Simulation summary

compound & system & functional & remark & result \\
\hline
gas-phase reaction NH3 + Si(CH3)(OSiH3)3 → CH4 + Si(NH2)(OSiH3)3 & second reactant: a molecular model of a methyl; surface modeled: a low-k organosilicate & transition-state theory with Eckart tunneling on ωB97M-V//ωB97X-D3(BJ) & not checked against measurements & log10 of the per-collision reaction probability at 100 °C in the high-pressure limit -32.9; log10 of the per-collision reaction probability at 200 °C in the high-pressure limit -27.0; log10 of the per-collision reaction probability at 300 °C in the high-pressure limit -23.0; log10 of the per-collision reaction probability at 400 °C in the high-pressure limit -20.2 \\
adsorbate-free (010) face of NiSi (Miller indices referred to the Pnma cell with b shortest) & reaction MoCl5 → MoCl4* + Cl* at a full inhibitor layer of aniline (bound by aniline → C6H6N* + H*; 2.7 per nm²), less one molecule per cell,, in-plane cell area 1.13 nm², pressure of the gas 10 Pa & transition-state theory on r2SCAN+rVV10 & not checked against measurements; an upper limit; the slab has a lower form; with estimated vibrations & log10 γ (γ = reaction probability per collision) at 400 °C 0.0 \\
bare W(110) slab & reaction Hf(NO3)4 → HfN4O12* (with its ring open) at a full inhibitor layer of (dimethylamino)trimethylsilane (bound by SiMe3(NMe2) → SiC5H14N* + ½ H2; 2.0 per nm²), in-plane cell area 1.48 nm², pressure of the gas 10 Pa & transition-state theory on r2SCAN+rVV10 & not checked against measurements; an upper limit; the inhibitors move aside, over an unknown barrier; with estimated vibrations & log10 γ (γ = reaction probability per collision) at 250 °C 0.0 \\
amorphous TiO$_2$ with 4.1 OH/nm² & reaction C4H10O3P* + H2 → BuPO3H2 + H* at a full inhibitor layer of butylphosphonic acid (bound by BuPO3H2 + OH* → PC4H10O3* + H2O; 3.4 per nm²), in-plane cell area 1.46 nm², pressure of the gas 10 Pa & transition-state theory on ωB97M-V//r2SCAN+rVV10 & r2SCAN+rVV10 missed its lab check on layers' densities and losses; a lower path may exist; no saddle was found; one patch of a glass that a learned potential made & log10 γ (γ = reaction probability per collision) at 250 °C -26.5 \\
the gas-phase reaction Ru(EtCp)2 + Si(OH)(NH2)3 → Ru(OSi(NH2)3)(EtCp) + EtCpH & second reactant: a molecular model of a silanol on nitride; surface modeled: silicon nitride; EtCpH: 1-ethylcyclopentadiene & transition-state theory with Eckart tunneling on ωB97M-V//ωB97X-D3(BJ) & not checked against measurements; another of the model's groups binds in the highest saddle, which may lie too low; part of the path wasn't followed, so the barrier may be higher & log10 of the per-collision reaction probability at 100 °C in the high-pressure limit -30.5; log10 of the per-collision reaction probability at 200 °C in the high-pressure limit -25.6; log10 of the per-collision reaction probability at 300 °C in the high-pressure limit -22.3; log10 of the per-collision reaction probability at 400 °C in the high-pressure limit -20.1 \\
amorphous Si3N4 with 4.3 NH2 and 4.3 NH per nm² & reaction Ru(PhEt)(Et-chd) → Ru(PhEt)* + Et-chd (Ru(PhEt)(Et-chd) = (1-ethyl-1,4-cyclohexadiene)(ethylbenzene)ruthenium) at a full inhibitor layer of acetic acid (bound by AcOH + NH2* → C2H3O2* + NH3; 4.3 per nm²), less one molecule per cell,, 1.16 nm² cell, gas at 10 Pa & transition-state theory on optB88-vdW//r2SCAN+rVV10 & not checked against measurements; from a constrained structure, not a true saddle; its edge-sharing tetrahedra may be unusually reactive; one patch of a glass that a learned potential made; the slab has a lower form; with estimated vibrations & log10 γ (γ = reaction probability per collision) at 250 °C -15.8 \\
gas-phase abstraction pathway from CuCl + SiH$_3$ to Cu + SiH$_3$Cl & - & transition-state theory with Eckart tunneling on ωB97M-V//ωB97X-D3(BJ) & not checked against measurements; in ωB97M-V at 300 °C it's limited by collisions, so only an upper bound; overstated, as the saddle lies below the reactants & log10 of the per-collision reaction probability at 100 °C in the high-pressure limit 0.0; log10 of the per-collision reaction probability at 200 °C in the high-pressure limit 0.0; log10 of the per-collision reaction probability at 300 °C in the high-pressure limit 0.0; log10 of the per-collision reaction probability at 400 °C in the high-pressure limit 0.0 \\
clean TiN(100) surface & reaction [C6H13S]* + Ru(tmm)(CO)3 → [C6H13S]Ru(tmm)(CO)2* + CO (Ru(tmm)(CO)3 = tricarbonyl(trimethylenemethane)ruthenium) at a full inhibitor layer of hexanethiol (bound by HexSH → C6H13S* + ½ H2; 5.6 per nm²), in-plane cell area 1.78 nm², pressure of the gas 10 Pa & transition-state theory on r2SCAN+rVV10 & not checked against measurements; from a constrained structure, not a true saddle; with estimated vibrations & log10 γ (γ = reaction probability per collision) at 250 °C -69.0 \\